Calculated properties

With PBEsol+SOC, we obtain for a (100)-oriented surface of tetragonal TaCo$_{2}$Ni (#119) (3.6 Å thick film) a density of states within about 0.2 eV of the Fermi level of 1.233 states/eV per atom, a largest spin moment on one atom of 0.760 μB and a largest orbital moment on one atom, in size of 0.032 μB.
With r2SCAN, we obtain for a Si substitutional on Ga in hexagonal GaAl$_{2}$C (#194) (25% Si substitution) a lattice constant a of 3.048 Å, a lattice constant c of 13.09 Å, a mean distance from the doped site to its 12 nearest neighbours of 2.910 Å and a change in volume per atom of -1.265 %.